DFT results

rhombohedral ordered CaMg1.5Zn0.5 (R-3m) was studied in r2SCAN, where its elastic constant C11 equals 68.2 GPa, its elastic constant C12 equals 19.9 GPa, its elastic constant C13 equals 14.9 GPa, its elastic constant C33 equals 74.5 GPa, its elastic constant C44 equals 21.8 GPa and its elastic constant C14 equals 7.6 GPa.

Within r2SCAN+U, perovskite manganese metastannate (Pnma) is found to have a mean combined spin moment of each Mn atom and the polarization it induces of 5 Bohr magnetons.

Within r2SCAN+rVV10 shifted to the HSE06 gap, Zn2P2S6 (P-1) is found to have a direct absorption onset at α = 1 μm⁻¹ of 4.06 eV, a theoretical blueshift of the absorption onset from the bandgap of 0.29 eV, a direct absorption onset at α = 10 μm⁻¹ of 4.30 eV, a direct-transition absorption coefficient α(589 nm) of 0.00 per μm and a theoretical maximum power conversion efficiency of a 0.5 μm thick solar cell from direct absorption of 0.0 %.

Within r2SCAN, Pb(OH)I (Pnma) is found to have a me* (DOS) of 1.3 m_e, an effective density of states at the conduction band edge at 300 K of 3.8e+19 cm⁻³, a ΔE to next CB of 0.00 eV, an effective mass of a hole (m*h) of 1.3 m_e, a hole density-of-states effective mass of 2.7 m_e and a valence-band effective DOS at 300 K of 1.1e+20 cm⁻³.

triclinic C13H10ClNO (P-1) was studied in r2SCAN+rVV10, where its average Bader volume per C atom equals 10.2 Å3, its average Bader volume per H atom equals 5.7 Å3, its average Bader volume per O atom equals 17.9 Å3, its average Bader volume per N atom equals 13.6 Å3 and its average Bader volume per Cl atom equals 30.2 Å3.

Within r2SCAN+U+rVV10, monoclinic RbCuMoCl6 (C2) is found to have an average Rb Bader charge of 0.89 e, an average Cu Bader charge of 1.03 e, an average Mo Bader charge of 1.77 e and an average Cl Bader charge of -0.61 e.

monoclinic Ce5Ge3C (Pm) was studied in r2SCAN, where its magnetization M equals 0.44 μB per atom.

Within r2SCAN, rhombohedral Ti3Sb2(PO4)6 (R3) is found to have a density of 3.42 g cm⁻³.

Within r2SCAN+rVV10, orthorhombic CuScSb2S5 (Cmc21) is found to have a shear modulus G of 23.3 GPa, a Young modulus of 56.4 GPa, a Poisson ratio (ν) of 0.21, a density of 4.29 g cm⁻³, a hydrostatic bulk modulus of 26.7 GPa and a universal elastic anisotropy (AU) of 1.6.

Within r2SCAN, tetragonal Ni2PdZn3 (P4/mmm) is found to have a resistivity–mean free path product along the worst axis of 12.4 ×10⁻¹⁶ Ω m².

Within r2SCAN, trigonal ThNiSiH (P3m1) is found to have an ε2 at 3 eV excluding the intraband (Drude) term of 15 and an ε2 at 5 eV excluding the intraband (Drude) term of 7.7.

Within r2SCAN+U, monoclinic RbCuGaF6 (C2) is found to have an electric field gradient (EFG) Vzz at rubidium nuclei of -5.32 ×10²¹ V/m², a quadrupole asymmetry parameter for rubidium of 0.07, a Rb quadrupolar coupling constant CQ (absolute value) of 17.2 MHz, a highest pure quadrupole resonance frequency of rubidium of 8.60 MHz, an electric field gradient (EFG) Vzz at copper nuclei of -27.0 ×10²¹ V/m² and a quadrupole asymmetry parameter for copper of 0.08.